Computed values

Calculations on the reaction OH(surface) + 1/2 Cl2(g) → Cl(surface) + 1/2 O2(g) + 1/2 H2(g) on rearranged form of amorphous SiO2 with OH, after replacing 4.1 OH per nm² by Cl (1.45 nm² cell) with HSE06//r2SCAN+rVV10 (remark: not checked against measurements; a rebuilt layer, which a real surface needn't reach; one patch of a glass that a learned potential made) yield a ΔE_r averaged over coverage from 0 to this value of 1.87 eV.